First-principles data

Compound & Space group & experiment & Method & Remark & Result \\
\hline
LaPO4 & P21/c & band gap = 8.7 eV & HSE06 & - & computed band-gap energy 7.49 eV \\
LiSrSnN & No. 107 & - & r²SCAN & - & plasma energy ħω_p 4.36 eV; v$_{F}$,rms 8.44 ×10⁵ m/s; bulk resistivity × electron mean free path 22.4 ×10⁻¹⁶ Ω m²; smallest intraband plasma frequency 1.53 eV; largest intraband plasma frequency 5.23 eV; best-axis ρλ 15.7 ×10⁻¹⁶ Ω m² \\
Ni$_{5}$AlTe$_{2}$ & No. 139 & - & r2SCAN+rVV10 & - & occupation n_3d per Ni atom 8.9; Ni 3d-band center vs. E$_{F}$ (occupied states) -2.08 eV; occupation n_3p per Al atom 2.5; Al 3p-band center vs. E$_{F}$ (occupied states) -4.20 eV; occupation n_5s per Te atom 1.9; Te 5s-band center vs. E$_{F}$ (occupied states) -11.93 eV \\
CsBiCdBr6 & P312 & - & r2SCAN+rVV10 & - & effective mass of electrons in the (001) plane 1.3 m_0; c-axis electron effective mass 1.6 m_0 \\
Y$_{2}$Rh$_{2}$Cu & No. 71 & - & r²SCAN & - & size of the Cu NMR quadrupolar coupling C$_{Q}$ 35.6 MHz; highest NQR transition frequency for Cu 17.9 MHz \\
C$_{14}$H$_{14}$N$_{12}$O$_{6}$Zn & No. 2 & - & r2SCAN+rVV10 & - & bulk-to-shear modulus ratio 2.46; longitudinal speed of sound 3.95 km/s; transverse sound velocity 2.03 km/s; Debye sound velocity v$_{D}$ 2.27 km/s; Θ$_{D}$ 319 K; minimum lattice contribution to the thermal conductivity 0.99 W/(m·K) \\
V$_{6}$Ga$_{2}$N & No. 139 & - & r²SCAN & - & N_3d(E$_{F}$) of V in states/(eV·V atom) 0.78; N_4s(E$_{F}$) of Ga in states/(eV·Ga atom) 0.011; N_4p(E$_{F}$) of Ga in states/(eV·Ga atom) 0.14; N_2p(E$_{F}$) of N in states/(eV·N atom) 0.10 \\
Nb$_{2}$MoSb & No. 40 & - & r²SCAN & - & N(E$_{F}$) including spin-orbit coupling 0.49 per eV per atom \\
messelite (Ca$_{2}$Fe(PO$_{4}$)$_{2}$·2H$_{2}$O) & - & - & HSE06 & - & size of the largest magnetic moment inside any iron atomic sphere 3.53 Bohr magnetons \\
Er2Al & Pnma & - & r²SCAN & metallic, and in good metals electrons carry most of the heat & bulk-to-shear modulus ratio 1.76; longitudinal speed of sound 3.67 km/s; transverse sound velocity 2.08 km/s; Debye sound velocity v$_{D}$ 2.32 km/s; Θ$_{D}$ 235 K; minimum lattice contribution to the thermal conductivity 0.51 W/(m·K) \\
CuTi$_{2}$Se$_{4}$ & No. 227 & - & r²SCAN & - & average Bader volume of Cu 14.7 Å^3; average Bader volume of Ti 10.1 Å^3; average Bader volume of Se 27.7 Å^3 \\
Ba2Zn15Ga2 & R-3m & - & r²SCAN & - & size of the Ga NMR quadrupolar coupling C$_{Q}$ 21.6 MHz; highest NQR transition frequency for Ga 10.8 MHz \\
C$_{10}$H$_{10}$O$_{12}$Zn$_{2}$ & No. 14 & - & r2SCAN+rVV10 & - & electron effective mass for density of states calculations 2.6 m_0; 300 K effective density of conduction-band states N$_{C}$ 1.1e+20 per cm³; energy separation to the next conduction band 0.00 eV; hole effective mass 4.4 m_0; m$_{dh}$* 6.1 m_0; effective valence band density of states (300 K) 3.7e+20 per cm³ \\
C$_{16}$H$_{20}$S$_{2}$ & No. 20 & - & r2SCAN+rVV10 & - & ⟨q$_{Bader}$⟩(C) -0.01 e; ⟨q$_{Bader}$⟩(H) 0.00 e; ⟨q$_{Bader}$⟩(S) 0.03 e \\
BaAg2 & I41/amd & - & r²SCAN & - & spectral extent of optical hyperbolicity 0.00 eV; mean imaginary part of the interband dielectric function from 800 to 2500 nm 26 \\
Sc$_{5}$Zn$_{2}$Te & No. 140 & - & r²SCAN & - & N(E$_{F}$) including spin-orbit coupling 0.59 per eV per atom \\
K$_{3}$NdTb$_{2}$S$_{6}$ & No. 12 & - & r2SCAN+rVV10 shifted to the HSE06 gap & 4f levels left out & threshold energy for direct absorption of 1 per micrometer 3.75 eV; computed onset energy in excess of the band gap E$_{g}$ 0.58 eV; threshold energy for direct absorption of 10 per micrometer 3.86 eV; optical absorption coefficient for vertical transitions at a wavelength of 589 nm 0.00 per μm; maximum theoretical PV efficiency for a 0.5-micrometer-thick absorber (direct absorption only) 0.4 % \\
LiMg$_{2}$Rh & No. 225 & - & r²SCAN & - & volume per atom 15.9 Å3/atom \\
tetradymite-type Sb2Te2Se & R-3m & - & r2SCAN with spin–orbit coupling & - & SOC-induced valence-band spin splitting 0.00 meV; spin-splitting coefficient α$_{VB}$ 0.00 eV Å; SOC-induced conduction-band spin splitting 0.00 meV; spin-splitting strength α in the conduction band 0.00 eV Å \\
Sc$_{2}$Mg$_{2}$Ti & No. 139 & - & r²SCAN & - & lightness (L*) 83; CIELAB a* -2; CIELAB b* 7; chroma C* 8 \\
Ba$_{3}$TeO$_{6}$ & No. 225 & - & r2SCAN shifted to the HSE06 gap & - & long-wavelength refractive index 1.89; ε$_{inf}$ 3.57; optical constant n at 589 nm 1.92; constringence 42; threshold energy for direct absorption of 1 per micrometer 6.21 eV; computed onset energy in excess of the band gap E$_{g}$ 0.86 eV \\
Nb$_{12}$PtGa$_{3}$ & No. 47 & - & r²SCAN & - & ρλ figure of merit along the worst transport axis 18.7 ×10⁻¹⁶ Ω m² \\
Tl$_{2}$ThSnS$_{4}$ & No. 10 & - & r2SCAN+rVV10 & - & formation energy from the elements -1.13 eV atom⁻¹ \\
LiInGeO4 & Pnma & - & r²SCAN & - & bulk modulus 104 GPa \\
CaScMg$_{2}$ & No. 123 & - & r²SCAN & - & volume per atom 27.0 Å3/atom \\
HfTi$_{4}$N$_{6}$ & No. 63 & - & r²SCAN & - & average Bader volume of Hf 10.2 Å^3; average Bader volume of Ti 7.5 Å^3; average Bader volume of N 11.7 Å^3 \\
ScGaAl & P-6m2 & - & r²SCAN & - & average Bader volume of Sc 12.1 Å^3; average Bader volume of Ga 26.7 Å^3; average Bader volume of Al 14.4 Å^3 \\
AuF3 & P6122 & - & r2SCAN+rVV10 & - & ⟨q$_{Bader}$⟩(Au) 1.59 e; ⟨q$_{Bader}$⟩(F) -0.53 e \\
NbPt$_{5}$Zn$_{4}$ & No. 123 & - & r²SCAN & - & formation energy from the elements -0.65 eV atom⁻¹ \\
Ni$_{4}$Ga$_{3}$ & No. 148 & - & r²SCAN & - & spectral extent of optical hyperbolicity 0.00 eV; mean imaginary part of the interband dielectric function from 800 to 2500 nm 24 \\
Rb3PuV2O8 & P-3m1 & - & r2SCAN+U & - & local magnetic moment on Pu 4.35 Bohr magnetons; local magnetic moment on V 0.04 Bohr magnetons \\
YGaSi & Imma & - & r²SCAN & - & electric field gradient (EFG) V$_{zz}$ at silicon nuclei 2.30 ×10²¹ V/m²; asymmetry parameter of the electric field gradient at Si 0.41 \\